Simulation summary

Task: estimate the r2SCAN ΔSCF result for a Zr atom (bonded to 6 O at 1.99 to 2.35 Å and 1 N at 2.62 Å; 2.7 Å into the monoclinic ZrO2(010) from the electrode's outer plane) in a stack of m-ZrO₂(010) with TiN(001) top and bottom electrodes (remark: atoms' shifts narrowly missed their lab check; one small model of the interface; the stack has a lower, rebuilt form; the stack's own moments are left out; a final state screened by an electron from the metal, up to 1 eV under the poorly screened one; the oxide's binding energies are probably too high).
Answer: ΔBE (Zr 3d, Fermi-referenced solid minus vacuum-referenced ZrF₄ gas) -8.89 eV